Simulation summary

## Ge1 Si3 Ti2 [C2], (100) slab, 6.3 Å film
MACE-MPA-0 (machine-learned potential) results
surface energy: 1.67 J/m2

## ScNbO$_4$ (scandium niobate) [Pmn2$_1$], (100) slab, 10.2 Å film
PET-OMAD-S+D3(BJ) (machine-learned potential) results
surface energy: 1.38 J/m2

## HfSe [P-6m2], (11-20) surface, 8.7 Å film
DFT (PBEsol) results
surface energy: 1.71 J/m2

## Ta2NbN3 [P-62m], (10-10) surface, 4.5 Å film
DFT (PBE) results
remark: doubtful: it includes the strain energy of another functional's geometry
surface energy: 3.39 J/m2

## CsKSnCl6 [F-43m], (110) surface, 7.4 Å film
DFT (PBE) results
surface energy: 0.06 J/m2

## C1 N5 Ti6 [C2/m], (010) slab, 13.6 Å film
DFT (PBE) results
surface energy: 2.59 J/m2

## Hf1 N2 Zr1 [P4/mmm], (110) slab, 4.5 Å film
PET-OMat-S (machine-learned potential) results
surface energy: 1.22 J/m2

## CoCu2 [I4/mmm], (001) surface, 11.2 Å film
MEAM (force field) results
surface energy: 1.39 J/m2

## N2 Ta1 W1 [P$\bar{6}$m2], (11$\bar{2}$0) slab, 4.3 Å film
PET-OMAD-S (machine-learned potential) results
surface energy: 2.60 J/m2

## Mo1 Ta1 W1 [Fmm2], (100) slab, 6.3 Å film
PET-MAD-S 1.6 (machine-learned potential) results
surface energy: 3.59 J/m2

## C1 Ge1 Pb1 Si1 [P3m1], (11$\bar{2}$0) slab, 3.8 Å film
DFT (PBEsol) results
surface energy: 0.75 J/m2

## CoPd [P-6m2], (11-20) surface, 4.0 Å film
DFT (PBEsol) results
surface energy: 2.19 J/m2